Simulation summary

crystal & space group & case & functional & remark & result \\
\hline
an isolated pair of neutral Al and Ru atoms & - & lowest electronic state found, the interaction energy over the bare nuclei's repulsion & scalar-relativistic r²SCAN & not checked against measurements & screening function Φ(R = 0.5 Å) 0.0663; screening function Φ(R = 0.6 Å) 0.0450; screening function Φ(R = 0.7 Å) 0.0320; screening function Φ(R = 0.8 Å) 0.0230; screening function Φ(R = 0.9 Å) 0.0165; screening function Φ(R = 1 Å) 0.0115 \\
β-ZrF$_{4}$ (100) facet & - & reaction Zr(acac)* + F* + Hacac(g) → Zr(acac)2* + HF(g) at a top Zr atom (originally bonded to 6 F), periodic surface cell, 1.54 nm² in area & ωB97M-V//r²SCAN+rVV10 & not checked against measurements; crowded by its periodic images & energy change on ligand uptake -0.51 eV \\
Zr at the Σ7 (321)[$\bar{1}$11] STGB of bcc Mo & - & X_Mo substitutional at the GB, distance to GB plane 3.6 Å, one X atom per 0.93 nm² & r2SCAN & this method missed its lab check & E$_{seg}$ relative to a substitutional site in bulk Mo (negative if bound) 0.00 eV \\
substitutional N on the O site in amorphous In-Zn-O (In:Zn = 2:1) & - & charge state q = 0, N with In neighbors at 2.07 Å, 2.13 Å and 2.16 Å & r2SCAN & a learned potential made the glass & Bader charge on that N atom -1.13 e \\
wurtzite AlN with 12.5% B and 12.5% Gd on the cation sublattice & - & unstressed, disorder represented by a single Al$_{36}$B$_{6}$Gd$_{6}$N$_{48}$ quasirandom cell & LDA & - & longitudinal wave velocity along the c axis at constant electric displacement 8.15 km/s \\
Cu & Fm$\bar{3}$m & freestanding 1.43-nm-thick (100)-oriented thin film, 8 monolayers & r2SCAN & - & g(E$_{F}$), electronic density of states per atom at the Fermi level 0.286 states/(eV atom) \\
regular O atom near the a-HfO$_{2}$/a-In$_{3}$GaZn$_{2}$O$_{8}$ interface & - & 0.5 Å into the amorphous In3GaZn2O8 from interface 1, total charge +1, reaction: O-H → H on another O, sought towards the channel's middle & r²SCAN + transition-state theory with a kT/h prefactor & one path at one site in one model; not checked against measurements & base-10 logarithm of the reverse rate constant (s⁻¹) including zero-point energy at 125 °C 7.0; base-10 logarithm of the reverse rate constant (s⁻¹) including zero-point energy at 400 °C 9.7 \\
the reaction SiCl2F* → SiCl2* + F* on Mo/Si-terminated tetragonal MoSi2(110) & - & - & harmonic transition-state theory on optB88-vdW//rev-vdW-DF2 & the same calculation in rev-vdW-DF2 missed its lab check on barriers; no saddle was found on the path & log10 of the rate constant of the forward reaction in s⁻¹ at 200 °C 6.5; log10 of the rate constant of the forward reaction in s⁻¹ at 300 °C 7.8; log10 of the rate constant of the forward reaction in s⁻¹ at 400 °C 8.7; 300 °C reverse rate constant per site at unit coverages, log10(k/s⁻¹) 12.8 \\